Calculated properties

r2SCAN predicts that ordered Hg0.6Zn0.4S in Imm2 has a mh* (harmonic average over directions) of 0.225 m0. r2SCAN gives Al2CuLiS4 in I-4 (remark: doubtful) a mh* (harmonic average over directions) of 1.567 m0. r2SCAN predicts that Cu2HgS4Si in I-42m has a mh* (harmonic average over directions) of 0.462 m0. LDA gives AlHSnSr in P3m1 a mh* (harmonic average over directions) of 0.202 m0. WC gives ordered BaZn1.5Cd0.5O3 in C2 (remark: doubtful) a mh* (harmonic average over directions) of 0.983 m0. LDA predicts that CaSnSe2 in R-3m has a mh* (harmonic average over directions) of 0.220 m0, an isotropic shear modulus μ (Hill approximation) of 31.97 GPa, a Hill Young's modulus EH of 80.92 GPa, an elastic stiffness c11 of 94.51 GPa and an elastic stiffness c12 of 29.40 GPa. SCAN+rVV10 gives yttrium orthoniobate in Cmmm a mh* (harmonic average over directions) of 2.210 m0. r2SCAN predicts that ordered Al1.5Ga0.5STe2 in P1 has a mh* (harmonic average over directions) of 0.568 m0, a maximum phonon frequency at Γ (simulation cell) of 471.9 1/cm and an E_mix (ref. Ga2STe2 and Al2STe2, both Imm2) of 1.655 meV atom⁻¹. r2SCAN gives BaO9Sr2Zr3 in P4/mmm (remark: doubtful) a mh* (harmonic average over directions) of 1.700 m0. MGGAC gives TiIrBi in F-43m a mh* (harmonic average over directions) of 0.470 m0. r2SCAN predicts that LiZn2ScO4 in I-42m has a mh* (harmonic average over directions) of 2.676 m0. vdW-DF2 predicts that LaInS2 in R3m has a mh* (harmonic average over directions) of 0.516 m0. r2SCAN gives ordered Cd2BeS0.5Te2.5 in P3m1 a mh* (harmonic average over directions) of 0.303 m0. SOGGA11 predicts that SbScO3 in R3m (remark: doubtful) has a mh* (harmonic average over directions) of 3.153 m0. r2SCAN predicts that Gd4O4SSe in C2/m has a mh* (harmonic average over directions) of 0.761 m0, an isotropic shear modulus μ (Hill approximation) of 63.89 GPa, a Hill Young's modulus EH of 162.2 GPa, a maximum phonon frequency at Γ (simulation cell) of 501.6 1/cm, a largest local magnetic moment (spin contribution) of 6.924 μB and an E_mix (ref. Gd2O2S and Gd2O2Se, both P-3m1) of 5.082 meV atom⁻¹. PBEsol predicts that CdSSe2Te3Zn5 in Cm has a mh* (harmonic average over directions) of 0.241 m0, an isotropic shear modulus μ (Hill approximation) of 23.40 GPa, a Hill Young's modulus EH of 61.48 GPa, a maximum phonon frequency at Γ (simulation cell) of 301.4 1/cm, an E_mix (ref. CdZn5SSe5 and CdZn5STe5, both Cm) of 12.93 meV atom⁻¹ and a ν (Hill average) of 0.314. r2SCAN gives Al2SSi in I-42d a mh* (harmonic average over directions) of 0.597 m0. WC gives ordered Mg0.5Zn0.5O in R3m (ε_biax = +2% in the (0001) plane) (remark: doubtful) a mh* (harmonic average over directions) of 0.671 m0. AK13 gives ZnAlPO in Pca21 a mh* (harmonic average over directions) of 1.015 m0. r2SCAN gives Hf2O9Pb3Sn in P3m1 a mh* (harmonic average over directions) of 0.952 m0. r2SCAN gives ordered Li3As0.5Sb0.5 in P-6m2 a mh* (harmonic average over directions) of 0.439 m0. LDA predicts that KLi2Sb in R-3m has a mh* (harmonic average over directions) of 0.265 m0. PBEsol gives ordered K0.5Na0.5TlO in Cm a mh* (harmonic average over directions) of 1.460 m0, an isotropic shear modulus μ (Hill approximation) of 12.53 GPa, a Hill Young's modulus EH of 31.78 GPa, a ν (Hill average) of 0.268 and a longitudinal wave velocity of the polycrystalline aggregate of 2.473 km/s. LDA predicts that AuInLiY in F-43m (remark: doubtful: the gap is so narrow that the bands may be inverted) has a mh* (harmonic average over directions) of 0.284 m0.